Calculated properties

CoFeSrSi$_2$ in I$\bar{4}$m2 (+0.75% (001) biaxial strain) was studied in rSCAN, where its electronic density of states near the Fermi level (within about 0.2 eV) equals 0.552 states/eV per atom. Within PET-OMat-S (machine-learned potential), Ag$_5$Ir in Cmmm (remark: without LO-TO splitting) is found to have a maximum zone-center phonon frequency (no LO-TO splitting) of 171 1/cm. V$_2$MgO$_5$ in Cmcm was studied in HSE06 (remark: doubtful: it includes the strain energy of another functional's geometry), where its formation energy per atom equals -2.72 eV atom⁻¹. Pd$_4$NiCoFe$_2$P$_4$ in I$\bar{4}$2m (shear strain of +4.5% between the [100] and [001] directions) was studied in r²SCAN, where its softest optical mode frequency at q = 0 (negative if unstable) equals 60.00 1/cm.